formula, system, functional, remark, energy of the transition state with respect to the separated reactants (free molecule and glass) [eV], activation barrier ΔE‡ referenced to the molecule's most stable precursor state at the bond [eV]
a-WO3, "reaction W-O + HCl → W-Cl + H-O of one molecule with one W-O bond, at one 1.7 Å bond picked for a low transition state, with the attacked W bonded to 5 O, and the leaving O to 1 W", r²SCAN on r²SCAN+rVV10 geometries, "barely checked against measurements; a learned potential made the glass; other bonds change too; its cells are open ones, with large voids; probably about 0.2 eV too low, to judge by coupled cluster on molecules; the search is unsure in glasses with a metal; the attacked bond doesn't fully break", 0.02, 0.24